According to r²SCAN, Y substituting for La (3-fold site) in La5Pt2Sn in Fmmm (1 in 20) has a lattice constant a of 11.71 Å, a lattice constant b of 11.63 Å, a lattice constant c of 13.97 Å, a mean distance from the doped site to its 3 nearest neighbours of 3.013 Å and a change in volume per atom of -0.574 %. According to HISS, a two-dimensional crystal of Sn4GeS4Se6 in No. 8 (1-layer slab) has an electron effective mass of 0.35 electron masses.